Mercury substituting for gallium (HgGa) (site 1 of 2) in AlGa2In3N6 (space group Cm) (1 out of 6) was studied in DFT (r2SCAN), where its unit-cell edge length a equals 12.48 Å, its cell length b equals 3.374 Å, its cell parameter along the c axis equals 7.987 Å, its ⟨d⟩ from the doped site to its 4 NNs equals 2.255 Å and its atomic volume change ΔΩ/Ω0 equals 2.253 %.
GeLaO8SiTa (space group I-4m2) was studied in DFT (r2SCAN), where its unit-cell edge length a equals 6.924 Å, its cell parameter along the c axis equals 6.100 Å, its calculated density equals 6.229 g/cm3, its mean nearest-neighbour (NN) spacing equals 1.783 Å and its separation of the closest pair of atoms equals 1.627 Å.
Within DFT (PBE), germanium substituting for aluminum (GeAl) in AlIn3NP3 (space group Amm2) (x_Ge = 16.7%) is found to have a unit-cell edge length a of 3.965 Å, a cell length b of 7.969 Å, a cell parameter along the c axis of 11.26 Å, a ⟨d⟩ from the doped site to its 4 NNs of 2.350 Å and an atomic volume change ΔΩ/Ω0 of 0.300 %.
AlCNW (space group P3m1) was studied in DFT (PBE), where its unit-cell edge length a equals 3.125 Å and its cell parameter along the c axis equals 5.679 Å.
Within DFT (PBE), indium substituting for silicon (InSi) (site 3 of 4) in HfSi4Ti2Zr (space group Pm) (x_In = 6.25%) is found to have a unit-cell edge length a of 5.199 Å, a cell length b of 3.751 Å, a cell parameter along the c axis of 6.786 Å, a ⟨d⟩ from the doped site to its 9 NNs of 2.779 Å and an atomic volume change ΔΩ/Ω0 of 2.134 %.
Within PBE+D3(BJ), Pb substituting for In in InGa3Se3S (space group P3m1) (under +2% of biaxial strain in the (0001) plane (on the ordered crystal's own axes), 1 in 4) is found to have a unit-cell edge length a of 3.863 Å, a cell parameter along the c axis of 15.88 Å, a ⟨d⟩ from the doped site to its 4 NNs of 2.780 Å and an atomic volume change ΔΩ/Ω0 of 0.773 %.
HfO4Sn (space group P-421m) was studied in DFT (r2SCAN), where its unit-cell edge length a equals 4.792 Å, its cell parameter along the c axis equals 6.427 Å, its calculated density equals 8.126 g/cm3, its mean nearest-neighbour (NN) spacing equals 2.065 Å and its average distance between O and its 3 nearest neighbours equals 2.076 Å.
Niobium substituting for tungsten (NbW) in ordered W0.5Mo0.5S2 (space group P-6m2) (1 out of 4) was studied in r2SCAN+D3(BJ), where its unit-cell edge length a equals 3.197 Å, its cell parameter along the c axis equals 12.19 Å, its ⟨d⟩ from the doped site to its 6 NNs equals 2.436 Å and its atomic volume change ΔΩ/Ω0 equals 0.372 %.